Calculated properties

wurtzite cadmium(II) oxide; r²SCAN; ΔE relative to the ZB phase -14.45 meV per atom
indium(III) phosphide (P-6m2); PET-OMAD-S (machine-learned potential); ΔE relative to the ZB phase 340.5 meV per atom
gallium(III) antimonide (Fm-3m); PET-OMAD-S (machine-learned potential); ΔE relative to the ZB phase 154.9 meV per atom
aluminium phosphide (P4$_{2}$/mnm); PET-OMat-S (machine-learned potential); ΔE relative to the ZB phase 62.03 meV per atom
AlAs (P42/mnm); GFN1-xTB (tight binding); ΔE relative to the ZB phase 65.03 meV per atom
wurtzite MgTe (P63mc); WC (remark: doubtful: it includes the strain energy of another functional's geometry); ΔE relative to the ZB phase -1.80 meV per atom
rocksalt boron monophosphide; RPA@r2SCAN; ΔE relative to the ZB phase 1231 meV per atom
rocksalt magnesium selenide; RPA@r2SCAN; ΔE relative to the ZB phase -4.76 meV per atom
gallium(III) phosphide (P-6m2); RPA@r2SCAN; ΔE relative to the ZB phase 664.2 meV per atom
ordered Si$_{0.5}$Ge$_{0.5}$ (P-3m1); HSEsol (remark: doubtful: it includes the strain energy of another functional's geometry); ΔE relative to the ZB phase 12.61 meV per atom
beryllia (I4/m); WC; ΔE relative to the ZB phase 99.26 meV per atom
AlSb (P42/mnm); TM; ΔE relative to the ZB phase 78.16 meV per atom